With r2SCAN ΔSCF on r2SCAN+rVV10 geometries, we obtain for an N atom (in C6H19AlN3; bonded to H, 2 C and Al) of reacted Al(NMe2)3 (turned into C6H19AlN3 (with H from the slab, on Si)) on Si(100)-(2×1) with the dangling bond of every dimer atom saturated by one H (coverage 0.85 per nm²) (remark: its lab check passed, but had no case like this; other products may be lower) a binding energy Eb of the nitrogen 1s level with respect to the vacuum level of the surface without adsorbates (calibrated to one measured line) of 405.54 eV.

Calculations on Mn solute atom at the [1-10]-axis Σ11 symmetric tilt CSL boundary on the (113) plane of fcc Rh (substituting for Rh 1.3 Å from the boundary plane, one solute atom per 0.84 nm²) with r2SCAN meta-GGA (remark: this method missed its lab check) yield a solute binding energy relative to a substitutional site in bulk Rh, negative if bound of -0.08 eV.

Calculations on the gas-phase dissociation YMe3 → YMe2 + CH3 with PBE0-D3(BJ)//ωB97X-D3(BJ) (remark: not checked against measurements) yield a bond dissociation energy (BDE) at 0 K of 2.69 eV.

With r2SCAN+rVV10, we obtain for one triplet O2 molecule in amorphous Si4O5N2 (at one cell's bottleneck, in a ring of 6 Si, 3 N and 3 O atoms, centred 1.85 Å from the nearest atom of the undisturbed glass, closest contact O to O 2.47 Å) (remark: a learned potential made the glass; the search can miss sites where the gas takes an electron or reacts) a hopping distance for the barrier crossing of 1.9 angstrom, a largest net atomic displacement in the glass network on barrier crossing of 0.4 angstrom, an energy barrier for that single jump from its higher-energy side at coarser settings of 0.03 eV and a ΔE‡ for that one hop from the deeper to the shallower site (coarser settings) of 0.43 eV.

Calculations on the reaction Ru(C2H5)Cp(CO)2(g) + 5/2 N2H4(g) → Ru(s) + C2H4(g) + 5 HCN(g) + 2 CO(g) + 11/2 H2(g) with r2SCAN+rVV10//rev-vdW-DF2 (remark: this method missed its lab check, putting depositions too far uphill) yield a reaction energy without zero-point or thermal corrections of 9.02 eV, a reaction free energy at 200 °C with each gas at 1 bar of 0.52 eV, a reaction free energy at 300 °C with each gas at 1 bar of -0.90 eV and a reaction free energy at 400 °C with each gas at 1 bar of -2.32 eV.

With harmonic transition-state theory on r2SCAN+rVV10//rev-vdW-DF2, we obtain for splitting of chemisorbed SiClN(CH3)2 into adsorbed SiN(CH3)2 and a chlorine adatom on Si-terminated NbSi2(10-12) (remark: the same calculation in rev-vdW-DF2 missed its lab check on barriers) a log10 of the forward rate coefficient in s⁻¹ at 200 °C of 4.7, a log10 of the forward rate coefficient in s⁻¹ at 300 °C of 6.2, a log10 of the forward rate coefficient in s⁻¹ at 400 °C of 7.3 and a log10 kb (s⁻¹ per site, unit coverages) at 300 °C of 1.6.

With r2SCAN with spin–orbit coupling + Boltzmann transport with a constant relaxation time, we obtain for TiNiGe (space group Pnma) (r2SCAN structure, axes b < a < c) (remark: the same calculation in r2SCAN missed its lab check on Hall coefficients for a constant mean free path; so anisotropic that a polycrystal's value can lie far from the mean) a weak-field ordinary Hall coefficient at 295 K with the magnetic field along the a axis of -153 ×10⁻¹⁰ m³/C, an ordinary low-field Hall coefficient RH for B ∥ b at 295 K (negative for electrons) of 51.8 ×10⁻¹⁰ m³/C, an initial slope dρ_H/dB of the ordinary Hall resistivity at 295 K for B ∥ c (negative if electron-like) of 55.6 ×10⁻¹⁰ m³/C and a direction-averaged initial slope dρ_H/dB of the ordinary Hall resistivity at 295 K (negative if electron-like) of -15.3 ×10⁻¹⁰ m³/C.

With rev-vdW-DF2//r2SCAN+rVV10, we obtain for the reaction [C6H17N2Si]* + Ru(EtCp)2 → EtCp* + [C6H17N2Si]Ru(EtCp)* (Ru(EtCp)2 = bis(ethylcyclopentadienyl)ruthenium) at a full inhibitor layer of bis(dimethylamino)dimethylsilane (bound by SiMe2(NMe2)2 → SiC6H17N2* + ½ H2; 0.7 per nm²) on bare Co(0001) surface (1.47 nm² cell) (remark: not checked against measurements) a reaction energy from the separated reactants to the adsorbed products of 0.11 eV.

With r2SCAN meta-GGA, we obtain for a Zn atom (bonded to 4 O; 3.46 Å from the defect) at an O vacancy (charge 0; the missing O was bonded to 2 Ga and 1 Zn; nearest metals Zn at 1.4 Å, Ga at 1.6 Å, Ga at 2.6 Å, Ga at 3.2 Å and Zn at 3.5 Å) in melt-quenched amorphous InGaZnO4 (quench rate 3 K/ps) (remark: not checked against measurements; a learned potential made the glass; with the core hole its sign may differ) an initial-state contribution to the Zn 1s binding energy shift from the average over Zn atoms in the defect-free film of 0.08 eV and a Zn 1s BE shift (initial state only, same atom, defective minus pristine) of -0.05 eV.

With DD-r2SCAN, we obtain for a Pt atom occupying a Hf lattice site in HZO (space group #7) (an ordered alloy, in its lowest form at each charge) (remark: not checked against measurements) a relaxation volume for q = +1, EF at the VBM of 2.5 Å³ and a V_rel (q = +1, EF = CBM) of 4.7 Å³.

With HSE06 on r2SCAN geometries, we obtain for an In atom (neighbours O at 2.06, 2.12, 2.17, 2.20 and 2.25 Å; nearest metal Zn at 3.04 Å; 2.66 Å from the defect) at interstitial H (charge +1; as a hydroxyl; nearest metals Zn at 2.4 Å, In at 2.7 Å, In at 2.7 Å, In at 2.7 Å and Ga at 3.4 Å) in amorphous In-Ga-Zn-O (In:Ga:Zn = 3:1:2) (remark: such values missed their lab check, which had only other elements; a learned potential made the glass) a ¹¹⁵In quadrupolar coupling constant C_Q of -318 MHz and a ηQ of 0.72.

Calculations on a Zn atom (bonded to 4 O; 3.94 Å from the defect) at interstitial H (charge +1; as a hydroxyl; nearest metals Zn at 2.5 Å, Zn at 2.6 Å, Zn at 2.6 Å, Zn at 2.7 Å and Zn at 2.7 Å) in amorphous indium-zinc oxide (1:1 In:Zn) with r2SCAN meta-GGA (remark: not checked against measurements; a learned potential made the glass; the structure isn't a minimum in HSE06; includes a lasting rearrangement of the glass; without the cell's charged background, about 0.2 eV higher per unit of positive charge; with the core hole its sign may differ) yield an initial-state contribution to the Zn 1s binding energy shift from the average over Zn atoms in the defect-free film of -0.09 eV and a Zn 1s BE shift (initial state only, same atom, defective minus pristine) of -0.01 eV.

Calculations on a Se atom occupying an O lattice site in monoclinic zirconia (charge 0, on the O site with 3 Zr at 2.05 to 2.16 Å, atom: Zr with 6 O at 2.05 to 2.36 Å and 1 Se at 2.48 Å, 2.5 Å from the defect) with r2SCAN ΔSCF (remark: such values missed their lab check, which had only other elements) yield a ΔEB(Zr 3d) relative to the perfect crystal of -0.46 eV, a Zr 3d initial-state CLS vs. defect-free bulk of -0.21 eV and a core-hole screening component of the zirconium 3d XPS chemical shift vs. the defect-free crystal of -0.25 eV.

Calculations on wurtzite Al0.67Sc0.33N with Mg on 8.33% of the cation sites and Ti on 8.33% of the cation sites (stress-free, one quasi-random Al24Sc16Ti4Mg4N48 cell, single domain) with HSE06 hybrid DFT (remark: the same calculation in r2SCAN+rVV10 missed its lab check; functionals disagree widely) yield a piezoelectric strain coefficient d33,f of a laterally clamped film, along c of 21.79 pm/V.

With scalar-relativistic LDA, we obtain for the Na + Ba system (two neutral atoms in free space) (lowest electronic state found, relative to the separate atoms) (remark: not checked against measurements) an interaction energy ΔE_int at 0.2 Å of 10659.9 eV, an interaction energy ΔE_int at 0.25 Å of 6566.7 eV, an interaction energy ΔE_int at 0.3 Å of 4362.8 eV, an interaction energy ΔE_int at 0.35 Å of 3022.7 eV, an interaction energy ΔE_int at 0.4 Å of 2131.8 eV and an interaction energy ΔE_int at 0.45 Å of 1540.4 eV.

Calculations on the reaction Ni(dmap)2(g) + 2 SiH3CH3(g) → NiSi2(s) + 2 CH3CHCHN(CH3)CH3(g) + 2 CO(g) + 7 H2(g) (dmap: 1-dimethylamino-2-propoxide) with r2SCAN+rVV10//rev-vdW-DF2 (remark: this method missed its lab check, putting depositions too far uphill) yield a reaction energy without zero-point or thermal corrections of 4.66 eV, a reaction free energy at 200 °C with each gas at 1 bar of -1.77 eV, a reaction free energy at 300 °C with each gas at 1 bar of -2.88 eV and a reaction free energy at 400 °C with each gas at 1 bar of -4.01 eV.